DFT results

crystal & space group & case & theory & remark & result \\
\hline
zinc-blende InP & F-43m & Sn on In's site next to interstitial H, charge 0, C3v symmetry, local vibrational mode: the 4th highest of 4, mostly of atoms other than the defect's H, in a phonon gap & DFT (r2SCAN) & - & squared amplitude of the normalized mass-weighted eigenvector on a P atom 1.44 Å from the defect H 0.71; fraction of the mode's kinetic energy on a nearby Sn atom 0.07 \\
m-zirconium dioxide & - & substitutional La on the Zr site neighboring substitutional C on the O site, charge +3, at a 3-fold site of O, C1 symmetry, local vibrational mode: the highest of 3 & DFT (r2SCAN) & the structure may be metastable in r2SCAN & fraction of the mode's kinetic energy localized on the defect's C atom 0.59; KE(O)/KE(mode) for O at 1.31 Å from defect C (higher ratio of 2 such atoms) 0.21; kinetic energy distribution (KED) fraction for the more weakly contributing of 2 O atoms located 1.31 Å from the defect C 0.20 \\
HZO (HfZrO₄) & Pc, no. 7 & vacant Hf site neighboring substitutional Si on the Hf site, polar orthorhombic phase, Hf and Zr in alternate (001) planes, charge -4, C1 symmetry, local vibrational mode: the 3rd highest of 3, mainly a stretch of O-Si & DFT (r2SCAN) & may lie within the host's longitudinal optical band & modal KE fraction (O neighbour, 1.66 Å from defect Si) 0.53; fraction of the mode's kinetic energy localized on the defect's Si atom 0.13; modal KE fraction (O neighbour, 1.65 Å from defect Si) 0.10; modal KE fraction (O neighbour, 1.58 Å from defect Si) 0.07; modal KE fraction (O neighbour, 1.70 Å from defect Si) 0.07 \\
wurtzite GaN & P63mc & B on Ga's site next to a vacancy of Ga, charge -2, C1 symmetry, local vibrational mode: the 3rd highest of 5 found about its light atoms, in a phonon gap & DFT (r2SCAN) & the defect has a further local mode, which wasn't calculated & fraction of the mode's kinetic energy localized on the defect's B atom 0.21; modal KE fraction (N neighbour, 1.65 Å from defect B) 0.18; modal KE fraction (N neighbour, 1.67 Å from defect B) 0.18; modal KE fraction (N neighbour, 1.66 Å from defect B) 0.12; modal KE fraction (N neighbour, 1.59 Å from defect B) 0.11; angle between the c axis and the displacement of the defect B atom 54 ° \\
cubic Y2O3 & Ia-3 & vacancy of Y next to interstitial H, charge -2, C1 symmetry, local vibrational mode: the 2nd highest of 3 found about its light atoms, a bend or wag of H across its bond to O & DFT (r2SCAN) & - & fraction of the mode's kinetic energy localized on the defect's H atom 0.95; modal KE fraction (O neighbour, 0.97 Å from defect H) 0.03; tilt of the defect H atom's oscillation direction away from ⟨110⟩ 4 ° \\
A-lanthana & - & substitutional N on the O site neighboring substitutional Al on the La site, charge +2, at a 4-fold site of O, C1 symmetry, local vibrational mode: the 5th highest of 5, shared by the defect's Al and N & DFT (r2SCAN) & - & fraction of the mode's kinetic energy localized on the defect's N atom 0.56; fraction of the mode's kinetic energy localized on the defect's Al atom 0.22; KE(O)/KE(mode) for O at 1.78 Å from defect Al (higher ratio of 2 such atoms) 0.09; modal KE fraction (O neighbour, 1.38 Å from defect N) 0.04; kinetic energy distribution (KED) fraction for the more weakly contributing of 2 O atoms located 1.78 Å from the defect Al 0.02; angle between the c axis and the displacement of the defect N atom 74 ° \\
2H-molybdenum disulphide & P6₃/mmc, no. 194 & substitutional W on the Mo site neighboring substitutional C on the S site, 2H polytype, at the measured lattice, charge -1, Cs symmetry, local vibrational mode: the 2nd highest of 3 & DFT (r2SCAN) & - & fraction of the mode's kinetic energy localized on the defect's C atom 0.90; fraction of the mode's kinetic energy on a Mo atom 2.05 Å from the defect's C atom (larger fraction of 2 such atoms) 0.03; lesser of the fractional contributions to the mode kinetic energy from the 2 Mo neighbours 2.05 Å away from the C of the defect 0.02; angle between the c axis and the displacement of the defect C atom 28 ° \\
4H-silicon carbide & P6₃mc, no. 186 & substitutional Be on the Si site neighboring substitutional B on the Si site, 4H polytype, charge -1, C1 symmetry, local vibrational mode: the 3rd highest of 3, mostly of atoms other than the defect's B and Be, in a phonon gap & DFT (r2SCAN) & - & fraction of the mode's kinetic energy on a C atom 1.80 Å from the defect's Be atom (larger fraction of 2 such atoms) 0.32; squared amplitude of the normalized mass-weighted eigenvector on a C atom 1.79 Å from the defect Be 0.14; lesser of the fractional contributions to the mode kinetic energy from the 2 C neighbours 1.80 Å away from the Be of the defect 0.14; fraction of the mode's kinetic energy localized on the defect's Be atom 0.03 \\
zinc-blende gallium arsenide & F4̄3m, no. 216 & substitutional Si on the Ga site neighboring substitutional N on the As site, charge -1, Cs symmetry, local vibrational mode: the 5th highest of 5 & DFT (r2SCAN) & may lie within the host's longitudinal optical band & fraction of the mode's kinetic energy localized on the defect's Si atom 0.64; KE(As)/KE(mode) for As at 2.59 Å from defect Si (higher ratio of 2 such atoms) 0.05; kinetic energy distribution (KED) fraction for the more weakly contributing of 2 As atoms located 2.59 Å from the defect Si 0.05; fraction of the mode's kinetic energy on a Ga atom 1.97 Å from the defect's N atom (larger fraction of 2 such atoms) 0.02; lesser of the fractional contributions to the mode kinetic energy from the 2 Ga neighbours 1.97 Å away from the N of the defect 0.02; tilt of the defect Si atom's oscillation direction away from ⟨110⟩ 0 ° \\
2H-tungsten disulfide & - & H in an interstitial position neighboring substitutional Cl on the S site, 2H polytype, at the measured lattice, charge 0, Cs symmetry, local vibrational mode: the 2nd highest of 6, a bend or wag of H across its bonds to W and Cl & DFT (r2SCAN) & - & fraction of the mode's kinetic energy localized on the defect's H atom 0.96; angle between the c axis and the displacement of the defect H atom 48 ° \\
rutile germania & P4₂/mnm, no. 136 & H in an interstitial position neighboring a vacant Ge site, charge -3, Cs symmetry, local vibrational mode: the highest of 2, mainly a stretch of O-H & DFT (r2SCAN) & - & fraction of the mode's kinetic energy localized on the defect's H atom 0.94; modal KE fraction (O neighbour, 0.99 Å from defect H) 0.06; angle between the c axis and the displacement of the defect H atom 26 ° \\
hafnia (HfO₂) & Pca2₁, no. 29 & H in an interstitial position neighboring a vacant O site, charge -3, at a 3-fold site of O, C1 symmetry, local vibrational mode: the 3rd highest of 3 & DFT (r2SCAN) & the structure may be metastable in r2SCAN & fraction of the mode's kinetic energy localized on the defect's H atom 0.85; modal KE fraction (O neighbour, 2.23 Å from defect H) 0.04; modal KE fraction (O neighbour, 2.12 Å from defect H) 0.03 \\